DFT results

Calculations on dissociation of adsorbed CH₂CHNCH into CHCHNCH* and H* on Al-terminated NiAl(100) with RPBE//rev-vdW-DF2 (remark: not checked against measurements) yield a reaction energy for separately adsorbed reactants and products of -0.21 eV.
Calculations on polar orthorhombic (Pca21) Hf0.5Zr0.5O2 with Er on 6.25% of the cation sites and compensating vacancies on 1.56% of the O sites (clamped to the polar phase's (001) plane at -2% biaxial strain, in its own lowest orientation, one quasi-random Hf15Zr15Er2O63 cell) with LDA (remark: not checked against measurements) yield an energy referenced to the polar Pca21 film of -25.1 meV per formula unit.
Calculations on a freestanding (001)-oriented Hf₀.₅Zr₀.₅O₂ thin film 6 cation layers thick, cut from the ferroelectric orthorhombic Pca2_1 phase (polar axis c, Hf and Zr in alternate planes, 1×2 cell, with 2 × (OH⁻ added on the positive face and H⁺ added on the negative face), doped with 1 Ce for Hf per 53 Å² cell, dopants in the outermost cation layer at the polarization's negative face) with r2SCAN+rVV10 (remark: not checked against measurements; sensitive to the arrangement of H) yield a ΔE_vac(doped) − ΔE_vac(undoped) with ΔE_vac taken as positive minus negative polar face of -0.53 eV.
Calculations on Al(CH3CH(CH2)CH3)2Cp adsorbed on Al/Cu-terminated θ-CuAl2(101) with RPBE//rev-vdW-DF2 (remark: the same calculation in rev-vdW-DF2 missed its lab check) yield an E_form vs. Al(CH₃CH(CH₂)CH₃)2Cp(g) of 0.26 eV and a formation energy relative to Al(s), CH₄(g) and H₂(g) of 13.11 eV.